Computed values

IrPSe [Pbca] was studied in DFT (r2SCAN), where its second-order elastic constant C44 equals 81.2 GPa, its second-order elastic constant C55 equals 98.7 GPa and its second-order elastic constant C66 equals 98.7 GPa.